1. FeZrO4 (No. 14): r2SCAN+U largest atomic moment 3.27 μB, magnetisation 0.00 T, lead of parallel spins over the best other order -89 meV per magnetic atom
2. CoGaSb2 (No. 6): r2SCAN+rVV10 largest atomic moment 1.32 μB, magnetisation 0.06 T, size of the spin polarisation at Fermi level 2 %
3. KBaNiIrO6 (No. 12): r²SCAN (remark: the magnetic order is undecided) largest atomic moment 1.70 μB, magnetisation 0.00 T, lead of parallel spins over the best other order -1 meV per magnetic atom
4. SrPbLa2Ni2Ru2O12 (No. 2): r²SCAN (remark: the magnetic order is undecided) largest atomic moment 1.62 μB, magnetisation 0.00 T, lead of parallel spins over the best other order -8 meV per magnetic atom
5. ZrTiVO6 (No. 13): r2SCAN+U (remark: the magnetic order is undecided) largest atomic moment 0.80 μB, magnetisation 0.12 T, lead of parallel spins over the best other order 0.0 meV per magnetic atom
6. Fe4Rh3Ir9 (No. 123): r²SCAN largest atomic moment 3.23 μB, magnetisation 0.00 T, size of the spin polarisation at Fermi level 0.00 %, lead of parallel spins over the best other order -15 meV per magnetic atom
7. Co2N (Pnnm): r²SCAN largest atomic moment 1.10 μB, magnetisation 0.00 T, size of the spin polarisation at Fermi level 0.00 %, lead of parallel spins over the best other order -28.3 meV per magnetic atom
8. BaNi2HfO6 (No. 12): r2SCAN+U largest atomic moment 1.68 μB, magnetisation 0.00 T, lead of parallel spins over the best other order -51 meV per magnetic atom
9. Sc4PtSi4 (No. 12): r²SCAN (remark: the magnetic order is undecided) largest atomic moment 0.07 μB, magnetisation 0.02 T, size of the spin polarisation at Fermi level 6 %, lead of parallel spins over the best other order 2 meV per magnetic atom
10. Co2Be (No. 140): GGA-PBEsol largest atomic moment 1.31 μB, magnetisation 1.05 T, size of the spin polarisation at Fermi level 58 %, lead of parallel spins over the best other order 55 meV per magnetic atom
11. NiHf2O5 (P21/c): r2SCAN+U largest atomic moment 1.64 μB, magnetisation 0.00 T, lead of parallel spins over the best other order -64 meV per magnetic atom
12. Ca2Co3RuGa3Ge (No. 25): r²SCAN largest atomic moment 1.27 μB, magnetisation 0.00 T, size of the spin polarisation at Fermi level 0.00 %
13. Nb4Fe7Ge (No. 164): r²SCAN largest atomic moment 2.57 μB, magnetisation 0.00 T, size of the spin polarisation at Fermi level 0.00 %, lead of parallel spins over the best other order -11 meV per magnetic atom
14. VSbF8 (No. 1): r2SCAN+rVV10 largest atomic moment 0.74 μB, magnetisation 0.00 T, lead of parallel spins over the best other order -6 meV per magnetic atom
15. MnFeO2(OH) (No. 62): r2SCAN+U+rVV10 largest atomic moment 4.14 μB, magnetisation 0.00 T, lead of parallel spins over the best other order -93 meV per magnetic atom
16. Ba3RuO5 (No. 11): r²SCAN (remark: the magnetic order is undecided) largest atomic moment 1.13 μB, magnetisation 0.15 T, size of the spin polarisation at Fermi level 100 %, lead of parallel spins over the best other order 0.0 meV per magnetic atom
17. SrRuO5 (No. 2): r²SCAN largest atomic moment 0.57 μB, magnetisation 0.00 T, size of the spin polarisation at Fermi level 0.00 %, lead of parallel spins over the best other order -7 meV per magnetic atom
18. Sr3V5O12 (Ia-3d): r2SCAN+U largest atomic moment 1.62 μB, magnetisation 0.32 T, lead of parallel spins over the best other order 19 meV per magnetic atom
19. Sr4Ni2O7 (No. 14): r2SCAN+U (remark: the magnetic order is undecided) largest atomic moment 1.05 μB, magnetisation 0.13 T, lead of parallel spins over the best other order 0.0 meV per magnetic atom
20. LuFeCo (Imma): r²SCAN largest atomic moment 2.66 μB, magnetisation 0.82 T, size of the spin polarisation at Fermi level 34 %, lead of parallel spins over the best other order 136 meV per magnetic atom
21. Mg4VO5 (No. 166): r²SCAN largest atomic moment 2.07 μB, lead of parallel spins over the best other order -402 meV per magnetic atom
22. SrLa2MnO6 (P21/m): r2SCAN+U largest atomic moment 2.59 μB, magnetisation 0.00 T, lead of parallel spins over the best other order -32 meV per magnetic atom
23. W3Co2Al (Fd-3m): r²SCAN largest atomic moment 1.49 μB, magnetisation 0.55 T, size of the spin polarisation at Fermi level 16 %, lead of parallel spins over the best other order 47 meV per magnetic atom
24. Cu2Au2TiO4 (No. 11): r2SCAN+U largest atomic moment 0.60 μB, magnetisation 0.03 T, size of the spin polarisation at Fermi level 6 %